DFT results

TiZrHfN3 [P3m1, trigonal], under +1.5% of biaxial strain in the (0001) plane; r²SCAN; D(E) averaged from about 0.4 eV below to about 0.4 eV above EF: 0.333 states/eV per atom
ordered NiSi0.5Ge0.5 [Pmc2_1, orthorhombic]; r²SCAN; D(E) averaged from about 0.4 eV below to about 0.4 eV above EF: 0.286 states/eV per atom
PdWSi [P-62m, hexagonal]; PBEsol; D(E) averaged from about 0.4 eV below to about 0.4 eV above EF: 0.632 states/eV per atom
Fe4Sr2P3Br3 [Amm2, orthorhombic]; PBEsol; D(E) averaged from about 0.4 eV below to about 0.4 eV above EF: 0.651 states/eV per atom; spin polarization near EF: -24.31 %; maximum local spin moment: 2.289 μ_B
Sn2GeSi5C4 [Pm, monoclinic]; rSCAN; D(E) averaged from about 0.4 eV below to about 0.4 eV above EF: 0.172 states/eV per atom
MoNbSSe3 [P3m1, trigonal]; GFN1-xTB (tight binding) (remark: doubtful: it relaxed to a cell whose proportions differ from the given one's by over 8%); D(E) averaged from about 0.4 eV below to about 0.4 eV above EF: 0.557 states/eV per atom
AgO [P4_2/mmc, tetragonal], neutral H in an interstitial position, 32-atom cell; PBE; D(E) averaged from about 0.4 eV below to about 0.4 eV above EF: 0.460 states/eV per atom
ThCr2Si2-type Pd2LaAs2, neutral La self-interstitial, 25-atom cell; r²SCAN+rVV10; D(E) averaged from about 0.4 eV below to about 0.4 eV above EF: 0.340 states/eV per atom
WIn [Pm-3m, cubic]; PBEsol; D(E) averaged from about 0.4 eV below to about 0.4 eV above EF: 0.966 states/eV per atom
AlCuAg [Imm2, orthorhombic], neutral Ag vacancy, 27-atom cell; PBEsol; D(E) averaged from about 0.4 eV below to about 0.4 eV above EF: 0.250 states/eV per atom
TiSi [Cmmm], V substituting for Ti, under +1.2% of biaxial strain in the (100) plane, 1 in 16; PBEsol; D(E) averaged from about 0.4 eV below to about 0.4 eV above EF: 0.610 states/eV per atom
NbSiC2 [P6_3mc, hexagonal], P substitutional on C (next to 3 Nb and 1 Si), 1 in 16; LDA; D(E) averaged from about 0.4 eV below to about 0.4 eV above EF: 0.401 states/eV per atom